According to DFT (PBEsol), neutral germanium on the ruthenium site (GeRu) in RuCo3Ge3Si (space group #146) (32-atom simulation cell) has a mean outward shift of the defect site's first shell of neighbours of 0.000 Å and a largest shift of a host atom of 0.193 Å.